Simulation summary

When Ba8Hg2I2O7 (C222, #21) is calculated with DFT (r2SCAN), the density is 5.24 g/cc, the E_hull (compound itself excluded from the hull) is 127 meV atom⁻¹ and the cohesive energy is 4.37 eV/atom.

When cubic Laves phase Co2Nb is calculated with DFT-PBE, the density is 9.20 g/cc, the E_hull (compound itself excluded from the hull) is 24 meV atom⁻¹, the cohesive energy is 5.84 eV/atom and the DOS at EF is 1.63 per eV per atom.

We ran DFT-PBE on MnPZr (Pnma, #62) and found that its density is 6.70 g/cc, its E_hull (compound itself excluded from the hull) is -80 meV atom⁻¹, its cohesive energy is 5.58 eV/atom and its DOS at EF is 0.35 per eV per atom.

When B3Ir2Ru2 (P63/mmc, #194) is calculated with DFT (r2SCAN), the density is 13.52 g/cc, the cohesive energy is 6.75 eV/atom and the DOS at EF is 0.50 per eV per atom.

We ran r2SCAN+U+rVV10 on Cr4F12K3 (P2/c, #13) and found that its density is 3.41 g/cc and its E_hull (compound itself excluded from the hull) is 29 meV atom⁻¹.

We ran DFT (r2SCAN) on LuPt (Pnma) and found that its density is 14.85 g/cc, its cohesive energy is 6.39 eV/atom and its DOS at EF is 0.52 per eV per atom.

We ran r2SCAN+rVV10 on Cs2Nb3Rh3Te12 (P1, #1) and found that its density is 5.71 g/cc, its E_hull (compound itself excluded from the hull) is 31 meV atom⁻¹ and its cohesive energy is 4.10 eV/atom.

When CeF6Sr (Amm2, #38) is calculated with r2SCAN+rVV10, the density is 5.24 g/cc, the E_hull (compound itself excluded from the hull) is 39 meV atom⁻¹ and the cohesive energy is 5.55 eV/atom.

When La4Sb3 (I-43d, #220) is calculated with DFT-PBE, the density is 6.67 g/cc, the E_hull (compound itself excluded from the hull) is -14 meV atom⁻¹, the cohesive energy is 4.71 eV/atom and the DOS at EF is 1.23 per eV per atom.

We ran DFT (r2SCAN) on KLiO2 (C2) and found that its density is 2.52 g/cc, its E_hull (compound itself excluded from the hull) is 83 meV atom⁻¹ and its cohesive energy is 3.34 eV/atom.

When HfPt2Th (P21/m, #11) is calculated with DFT (r2SCAN), the density is 15.46 g/cc, the E_hull (compound itself excluded from the hull) is 28 meV atom⁻¹, the cohesive energy is 7.15 eV/atom and the DOS at EF is 0.56 per eV per atom.

When ordered MgTe0.5Se0.5 (R-3m, #166) is calculated with DFT (r2SCAN), the density is 4.53 g/cc, the E_hull (compound itself excluded from the hull) is 76 meV atom⁻¹ and the cohesive energy is 3.25 eV/atom.

When Mn3O5 (P-1) is calculated with PBE+U, the density is 4.49 g/cc.

We ran DFT (r2SCAN) on Fe4ScY (F-43m, #216) and found that its density is 6.33 g/cc, its E_hull (compound itself excluded from the hull) is 44 meV atom⁻¹, its cohesive energy is 4.51 eV/atom and its DOS at EF is 1.04 per eV per atom.

When Zr3Cd (I4/mmm) is calculated with DFT (r2SCAN), the density is 7.24 g/cc, the cohesive energy is 4.61 eV/atom and the DOS at EF is 0.63 per eV per atom.

When BrClCo (Pna21, #33) is calculated with r2SCAN+U+rVV10, the density is 3.64 g/cc and the E_hull (compound itself excluded from the hull) is 66 meV atom⁻¹.

When Ag2AsO6Ru (P-1, #2) is calculated with DFT-PBEsol, the density is 6.25 g/cc.

When Mo3O8 (Cmmm) is calculated with DFT (r2SCAN), the density is 4.72 g/cc, the E_hull (compound itself excluded from the hull) is 32 meV atom⁻¹, the cohesive energy is 5.68 eV/atom and the DOS at EF is 0.24 per eV per atom.

When CaMnSb2Zn (P-3m1, #164) is calculated with DFT (r2SCAN), the density is 5.17 g/cc, the E_hull (compound itself excluded from the hull) is 2 meV atom⁻¹, the cohesive energy is 2.98 eV/atom and the DOS at EF is 0.01 per eV per atom.

When Ca2IO6Rb (P-31m, #162) is calculated with DFT-PBE, the density is 3.05 g/cc, the E_hull (compound itself excluded from the hull) is -91 meV atom⁻¹ and the cohesive energy is 4.20 eV/atom.

When K2O3Pd (C2/m, #12) is calculated with DFT-PBE, the density is 4.40 g/cc, the E_hull (compound itself excluded from the hull) is 114 meV atom⁻¹ and the cohesive energy is 3.35 eV/atom. In experiments on K2O3Pd (orthorhombic), the density is 3.6 g/cm³ (single crystal, X-ray density, X-ray diffraction).

When CdPoO3 (Pnma) is calculated with r2SCAN+rVV10, the density is 8.71 g/cc and the cohesive energy is 3.70 eV/atom.

When FeP2O6 (C2/c) is calculated with r2SCAN+U, the density is 3.24 g/cc and the E_hull (compound itself excluded from the hull) is -38 meV atom⁻¹.

When 3R-tungsten diselenide is calculated with r2SCAN+rVV10, the density is 9.13 g/cc, the E_hull (compound itself excluded from the hull) is -612 meV atom⁻¹ and the cohesive energy is 5.21 eV/atom. In experiments on WSe2 (P63/mmc), the cohesive energy is 5.13 eV per atom (heats of formation). In experiments on WSe2 (hexagonal, P63/mmc), the density is 9 g/cm³.

When Cr2H6K (I41/amd, #141) is calculated with DFT (r2SCAN), the density is 2.62 g/cc, the cohesive energy is 2.57 eV/atom and the DOS at EF is 0.17 per eV per atom.

When KBiGeS4 (P21/c) is calculated with r2SCAN+rVV10, the density is 4.12 g/cc, the E_hull (compound itself excluded from the hull) is -12 meV atom⁻¹ and the cohesive energy is 3.59 eV/atom. Measurements on KBiGeS4 (monoclinic) find a density of 4.045 g/cm³ (calculated from X-ray cell).

When cubic SrTiO3 (Pm-3m) is calculated with r2SCAN+U, the density is 5.09 g/cc and the E_hull (compound itself excluded from the hull) is -47 meV atom⁻¹. Experiment gives it a density of 5.13 g/cm³ (isometric, single crystal).

We ran DFT (r2SCAN) on Hf3As (C2/c) and found that its density is 12.71 g/cc, its E_hull (compound itself excluded from the hull) is -42 meV atom⁻¹, its cohesive energy is 6.21 eV/atom and its DOS at EF is 0.50 per eV per atom.

When SSb2Se2 (P21/m, #11) is calculated with DFT (r2SCAN), the density is 5.06 g/cc, the E_hull (compound itself excluded from the hull) is 7 meV atom⁻¹ and the cohesive energy is 2.91 eV/atom.

We ran DFT (r2SCAN) on MoSi2-type Ti2Zn (I4/mmm, #139) and found that its density is 5.55 g/cc, its E_hull (compound itself excluded from the hull) is -5 meV atom⁻¹, its cohesive energy is 3.79 eV/atom and its DOS at EF is 0.90 per eV per atom.

We ran r2SCAN+U on CsFeO4Ti (C2, #5) and found that its density is 3.72 g/cc and its E_hull (compound itself excluded from the hull) is 10 meV atom⁻¹.

We ran DFT (r2SCAN) on KTlMnO4 (P-3m1) and found that its density is 5.03 g/cc, its E_hull (compound itself excluded from the hull) is 65 meV atom⁻¹, its cohesive energy is 4.03 eV/atom and its DOS at EF is 0.58 per eV per atom.